First-principles data

SrCaNb2O6 in I-42m, (100) surface, 5.6 Å film
functional: r2SCAN+rVV10
work function φ: 2.86 eV

2H-NbS2 in P63/mmc, no. 194, substitutional Si impurity at the S site (Si(S)), 1 in 16
functional: rVV10
DOS within ~0.4 eV of E_F: 0.499 states/eV per atom

Ag9AuSn4 in P1, no. 1, middle pair
functional: HSE06
remark: doubtful: it includes the strain energy of another functional's geometry
E(pair) − E(isolated defects): -0.005 eV

Cd2HgO3 in Imm2, (010) surface, 5.4 Å film
functional: LDA
remark: doubtful: it includes the strain energy of another functional's geometry
surface energy: 0.92 J m⁻²